First-principles data

Formula	Symmetry	System	Theory	Remark	Result
IGZO	P2/m	complex formed by a gallium-on-zinc antisite defect and nitrogen on the oxygen site, ordered Ga and Zn rows, Q = 0, site: O, coordination: 2 × Ga (d = 1.89–1.90 Å) + 2 × Zn (d = 1.99–2.34 Å)	DFT-r2SCAN	such values missed their lab check	initial-state shift in O 1s core-electron binding energy (ΔCEBE) from its perfect-crystal value, for a single atom 4.0 Å from the defect center -0.01 eV; initial-state O 1s core-level shift (CLS) in binding energy vs. pristine bulk, mean over 2 atoms 4.5 Å from the defect centre -0.10 eV
monoclinic hafnia	P2<sub>1</sub>/c	complex formed by aluminum on the hafnium site and an interstitial hydrogen atom, defect charge of -2	DFT-r2SCAN	such values missed their lab check	initial-state shift in O 1s core-electron binding energy (ΔCEBE) from its perfect-crystal value, for a single atom 0.4 Å from the defect center -0.75 eV; initial-state shift in O 1s core-electron binding energy (ΔCEBE) from its perfect-crystal value, for a single atom 2.2 Å from the defect center -0.77 eV; initial-state shift in O 1s core-electron binding energy (ΔCEBE) from its perfect-crystal value, for a single atom 2.5 Å from the defect center -0.74 eV; initial-state O 1s core-level binding energy shift relative to pristine bulk for an atom 2.8 Å from the defect center (3rd highest value among 3 inequivalent site types at that distance) -1.14 eV; initial-state O 1s core-level binding energy shift relative to the pristine crystal for an atom 2.8 Å from the defect center (2nd highest value among 3 inequivalent site types at that distance) -0.60 eV; O 1s binding energy shift from the defect-free crystal in the initial-state approximation, for one atom 2.8 Å from the defect centre (highest value of 3 site types at this distance) -0.36 eV
α-quartz silica	-	complex formed by sulfur on the oxygen site and a vacant silicon site, defect charge of -2	DFT-r2SCAN	such values missed their lab check	initial-state shift in O 1s core-electron binding energy (ΔCEBE) from its perfect-crystal value, for a single atom 1.1 Å from the defect center -2.73 eV; initial-state shift in O 1s core-electron binding energy (ΔCEBE) from its perfect-crystal value, for a single atom 1.8 Å from the defect center -1.49 eV; initial-state shift in O 1s core-electron binding energy (ΔCEBE) from its perfect-crystal value, for a single atom 2.4 Å from the defect center -5.01 eV; initial-state shift in O 1s core-electron binding energy (ΔCEBE) from its perfect-crystal value, for a single atom 2.9 Å from the defect center -2.10 eV; initial-state shift in O 1s core-electron binding energy (ΔCEBE) from its perfect-crystal value, for a single atom 3.0 Å from the defect center -2.12 eV; initial-state shift in O 1s core-electron binding energy (ΔCEBE) from its perfect-crystal value, for a single atom 3.2 Å from the defect center -1.73 eV
HZO	Pc	complex formed by fluorine on the oxygen site and a vacant oxygen site, polar o-phase, Hf/Zr on alternating (001) planes, q = -3, at sites O (2 Hf at 2.04–2.13 Å, 1 Zr at 2.17 Å) and O (2 Zr at 2.04–2.16 Å, 1 Hf at 2.13 Å)	DFT-r2SCAN	such values missed their lab check	initial-state shift in O 1s core-electron binding energy (ΔCEBE) from its perfect-crystal value, for a single atom 2.1 Å from the defect center 0.07 eV; initial-state shift in O 1s core-electron binding energy (ΔCEBE) from its perfect-crystal value, for a single atom 2.3 Å from the defect center -0.75 eV; initial-state shift in O 1s core-electron binding energy (ΔCEBE) from its perfect-crystal value, for a single atom 3.2 Å from the defect center -0.41 eV; initial-state shift in O 1s core-electron binding energy (ΔCEBE) from its perfect-crystal value, for a single atom 3.3 Å from the defect center -0.78 eV; initial-state shift in O 1s core-electron binding energy (ΔCEBE) from its perfect-crystal value, for a single atom 3.4 Å from the defect center -0.68 eV; initial-state O 1s core-level shift (CLS) in binding energy vs. pristine bulk, mean over 2 atoms 3.5 Å from the defect centre -0.32 eV
monoclinic zirconium dioxide	P2<sub>1</sub>/c	complex formed by germanium on the zirconium site and a native oxygen interstitial, charge state +2, at the O site coordinated by 3 Zr at 2.05–2.16 Å	DFT-r2SCAN	such values missed their lab check	initial-state shift in O 1s core-electron binding energy (ΔCEBE) from its perfect-crystal value, for a single atom 1.4 Å from the defect center 2.34 eV; initial-state shift in O 1s core-electron binding energy (ΔCEBE) from its perfect-crystal value, for a single atom 1.8 Å from the defect center 2.78 eV; initial-state shift in O 1s core-electron binding energy (ΔCEBE) from its perfect-crystal value, for a single atom 2.0 Å from the defect center 0.99 eV; initial-state shift in O 1s core-electron binding energy (ΔCEBE) from its perfect-crystal value, for a single atom 2.1 Å from the defect center 3.02 eV; initial-state shift in O 1s core-electron binding energy (ΔCEBE) from its perfect-crystal value, for a single atom 2.2 Å from the defect center 0.98 eV; initial-state shift in O 1s core-electron binding energy (ΔCEBE) from its perfect-crystal value, for a single atom 2.8 Å from the defect center 0.66 eV